DFT results

CH3C(CH2)CH3 on Cu(111) by rev-vdW-DF2 => maximum C-C bond length within the adsorbate 1.50 Å
amorphous Si-O-C network in which 9% of the atoms are C and none are H (model stoichiometry Si42C10O64), reaction Si-O + HF → Si-F + H-O of one molecule with one Si-O bond, attack at the Si of one SiO3C1 unit, 1.6 Å bond taken as typical, leaving O shared by 2 Si with a bridging angle of 131° by r2SCAN+rVV10 (remark: this method missed its lab check on reaction energies; the glass is a bond-switching model; the attacked bond doesn't fully break) => reaction energy relative to the gas-phase molecule and the pristine glass (negative = exothermic) 0.52 eV
amorphous GeS2, reaction S-S + HF → S-F + H-S of one molecule with one S-S bond, at one 2.05 Å bond picked as typical, with the attacked S bonded to 1 S and 1 Ge, and the leaving S to 2 S at an angle of 107° to the bond, at the transition state by r2SCAN+rVV10 (remark: a learned potential made the glass; other bonds change too; the highest of 2 saddles; a higher saddle may lie on the way) => q_Bader(attacked S) 0.28 e, Bader charge of the leaving sulfur -0.24 e, partial charge (Bader) on the molecule's F -0.63 e, transferred-H Bader charge 0.19 e
Ta at an Ti site in a-Ti42Si8N50, arithmetic mean over sites by RPBE on r2SCAN geometries (remark: not checked against measurements; a learned potential made the glass) => formation energy of the substitutional atom, bulk Ta and Ti references 1.16 eV
interfacial S at coincident Cu(111)/w-AlN(000-1) (N-terminated), most open Cu site, solute density 1/0.72 nm⁻², coincidence cell 13:9, twist 13.9°, ε(AlN) = -2.2%, -2.2% by r²SCAN (remark: not checked against measurements; an idealized interface, with no sites tried inside the AlN) => impurity segregation energy with respect to the substitutional position in bulk Cu (negative = attractive) -0.47 eV
TiF3 adsorbed on the silicon-terminated (021) face of the C49 polymorph of TiSi2 (a axis shortest, b axis longest) by rev-vdW-DF2 (remark: this method missed its lab check; the surface itself rearranges) => binding energy to the surface (negative if bound) -2.37 eV, reaction energy of formation from solid titanium, gaseous HF and gaseous H2 -5.57 eV
the reaction MoOCl3(g) + 3/2 CH3OH(g) → Mo(s) + 3/2 HCHO(g) + 1/2 O2(g) + 3 HCl(g) by r2SCAN+rVV10//rev-vdW-DF2 (remark: this method missed its lab check, putting depositions too far uphill) => electronic reaction energy ΔEr 4.95 eV, ΔrG at 200 °C, pi = 1 bar for every gas 3.16 eV, ΔrG at 300 °C, pi = 1 bar for every gas 2.87 eV, ΔrG at 400 °C, pi = 1 bar for every gas 2.58 eV
gas-phase reaction Zn(C2H5)Cl → Zn(C2H5) + Cl by CCSD(T)//PBE0-D3(BJ) (remark: not checked against measurements) => reaction enthalpy at 298 K 456.5 kJ mol⁻¹
gaseous WHCl5, name: pentachlorohydridotungsten by ωB97M-V//ωB97X-D3(BJ) (remark: not checked against measurements) => vertical ionization energy 10.65 eV, adiabatic ionization potential with rearrangement of the cation 7.33 eV, vertical electron affinity EA_v 3.50 eV, adiabatic EA 3.98 eV
the reaction WO(C2H4)Cl3* → WOCl3* + C2H4* on W(110) by RPBE//rev-vdW-DF2 (remark: a bond is so stretched that an adsorbate may be little more than its pieces; the barrier may be far too high, as the path may not begin at the reactant's lowest pose; only an estimate, as no saddle converged) => intrinsic activation energy of the surface step, from the adsorbed reactant 0.74 eV
MoF6 adsorbed on Si-terminated tetragonal MoSi2(112) precovered with 9.7 F per nm², 1.24 nm² cell by rev-vdW-DF2 (remark: the surface itself rearranges; the layer rearranges into a higher form than its reference, and a lower one may exist; an adsorbed state may be short-lived; may include a further rebuilding of the surface) => minimum adsorbate–surface F–Si distance 1.71 Å, maximum Mo-F bond length within the adsorbate 2.26 Å
amorphous mixed oxide of indium, gallium and zinc in the atomic proportions 1:3:2, O atom (bonded to 1 In, 1 Ga and 1 Zn; 2.94 Å from the defect) at an O vacancy holding one H (charge -1; as H on metal; the missing O was bonded to 2 In, 1 Ga and 1 Zn; nearest metals Ga at 1.8 Å, In at 1.9 Å, Zn at 2.6 Å, In at 3.0 Å and Ga at 3.6 Å) by r²SCAN (remark: not checked against measurements; a learned potential made the glass; it may ionize in a larger cell; metals trap two of the electrons, and in HSE06 such forms are almost never as stable as charge +1; without the cell's charged background, about 0.2 eV higher per unit of positive charge; with the core hole its sign may differ) => initial-state oxygen 1s core-electron binding energy minus its mean value in the film without defects 0.07 eV, ΔEB(O 1s, initial state) with respect to the same site in the defect-free cell 0.17 eV
two-atom system of uncharged Mn and Mo in free space, lowest state found, E_int/Vnn, with Vnn the nuclear repulsion energy by scalar-relativistic r2SCAN (remark: not checked against measurements) => φ(r = 0.25 Å) 0.177, φ(r = 0.3 Å) 0.139, φ(r = 0.35 Å) 0.108, φ(r = 0.4 Å) 0.0861, φ(r = 0.45 Å) 0.0694, φ(r = 0.5 Å) 0.0564
SiO2(101)-supported Mo_3 (α-cristobalite phase, 2.4 –OSiMe3 and 2.4 –OH per nm² of surface), most stable configuration found, no reaction with the surface by GGA-PBEsol (remark: the same calculation in r2SCAN+rVV10 missed its lab check; an atom lies within the surface; may include a change of the surface itself; rests on an intact structure that is metastable against reacting with the surface; the program warned about an electronic state) => binding energy per atom relative to isolated adatoms (positive = bound) 2.67 eV, detachment energy of one atom to an isolated adatom 3.11 eV
gas-phase C2H4⁺ formation via e⁻ + HfCl4(C2H4) → HfCl4 + C2H4⁺ + 2e⁻ by r2SCAN-D4//ωB97X-D3(BJ) (remark: not checked against measurements) => thermochemical threshold at 0 K 10.34 eV
two-atom system of uncharged Ca and Cr in free space, lowest-lying state found, central collision (b = 0), energy in the centre-of-mass frame by scalar-relativistic Hartree-Fock (remark: not checked against measurements) => distance of closest approach r0 at E = 1 eV 2.561 Å, distance of closest approach r0 at E = 3 eV 2.109 Å, distance of closest approach r0 at E = 10 eV 1.620 Å, distance of closest approach r0 at E = 30 eV 1.265 Å, distance of closest approach r0 at E = 100 eV 0.940 Å, distance of closest approach r0 at E = 300 eV 0.703 Å
O-precovered Ru(0001) (0.25 ML, hcp sites, 2×2), Cl atom (bonded to Ru of the surface; one of 3 alike) of reacted SnCl4 (split into Cl3Sn (on O and Ru) and Cl (on Ru)), adsorbate coverage of 0.99 per nm² by r2SCAN ΔSCF on r2SCAN+rVV10 geometries (remark: its lab check passed, but had no case like this; other products may be lower) => binding energy Eb of the chlorine 2p3/2 level with respect to the Fermi energy after calibration to one experimental line 197.92 eV
single W adatom on the Ir(100) surface by RPBE (remark: the same calculation in r2SCAN+rVV10 missed its lab check on metal adatoms) => adatom adsorption energy, E_ads = E(slab+atom) − E(slab) − E(atom) -7.244 eV
zinc-blende SiGe (space group F-43m), interstitial vanadium (V, which isn't a vacancy), an ordered alloy, net spin 3 μB at charge +2 and 4 μB at charge +1 by HISS (remark: such values missed their lab check) => relaxation energy in charge state +2, from the equilibrium geometry of charge state +1 0.02 eV, Huang-Rhys parameter for charge state +2, from the relaxed geometry of charge state +1 0.87, effective harmonic phonon energy of the q = +2 potential energy curve in the +2/+1 configuration coordinate diagram 22 meV, relaxation energy in charge state +1, from the equilibrium geometry of charge state +2 0.02 eV, Huang-Rhys parameter for charge state +1, from the relaxed geometry of charge state +2 0.86, effective harmonic phonon energy of the q = +1 potential energy curve in the +2/+1 configuration coordinate diagram 22 meV
two-atom system of uncharged Se and Ba in free space, lowest-lying state found, central collision (b = 0), energy in the centre-of-mass frame by scalar-relativistic ωB97M-V (remark: not checked against measurements) => distance of closest approach r0 at E = 1000 eV 0.684 Å, distance of closest approach r0 at E = 3000 eV 0.4805 Å
atomic O adsorbed on clean Pd(111), 0.95 adsorbates per nm² by rev-vdW-DF2 => shortest O-Pd bond length between adsorbate and surface 1.99 Å
amorphous InGaZnO4 (cooled at 3 K/ps), O atom (neighbours Zn at 1.95 Å (which has 4 O), Ga at 2.03 Å (5 O), In at 2.15 Å (3 O), In at 2.15 Å (6 O); 3.32 Å from the defect) at an O vacancy (charge +1; the missing O was bonded to 1 In, 1 Ga and 2 Zn; nearest metals In at 1.7 Å, Ga at 2.0 Å, Zn at 2.3 Å, Zn at 2.6 Å and Ga at 3.5 Å) by LAK on r2SCAN geometries (remark: not checked against measurements; a learned potential made the glass; this form is never the stable one in HSE06) => isotropic component of the ¹⁷O hyperfine tensor -21.5 MHz, smallest-magnitude ¹⁷O A-tensor principal component -13.2 MHz, ¹⁷O hyperfine principal value (intermediate in magnitude) -13.3 MHz, principal ¹⁷O hyperfine coupling constant of largest magnitude -38.2 MHz
amorphous form of Ga2O3, O atom (bonded to 3 Ga; 2.98 Å from the defect) at an O vacancy (charge +2; the missing O was bonded to 2 Ga; nearest metals Ga at 2.4 Å, Ga at 2.7 Å, Ga at 3.0 Å, Ga at 3.3 Å and Ga at 3.5 Å) by r²SCAN (remark: such values missed their lab check; a learned potential made the glass) => ¹⁷O C_Q 6.13 MHz, electric field gradient asymmetry parameter 0.42
OH-terminated amorphous Ta2O5 (4.7 OH nm⁻²), reaction O-[C3H9Si]* + Hf(NMe2)4 → O-Hf(NMe2)3* + [C3H9Si]NMe2 (Hf(NMe2)4 = tetrakis(dimethylamido)hafnium) at a full inhibitor layer of (dimethylamino)trimethylsilane (bound by SiMe3(NMe2) + H* → SiC3H9* + C2H7N; 3.9 per nm²), less one molecule per cell,, 1.27 nm² supercell, gas pressure 10 Pa by transition-state theory on optB88-vdW//r2SCAN+rVV10 (remark: not checked against measurements; from a constrained structure, not a true saddle; one patch of a glass that a learned potential made; the slab has a lower form; with estimated vibrations) => common logarithm of the forward reaction rate coefficient (per second, from the adsorbed state) at 250 °C -9.5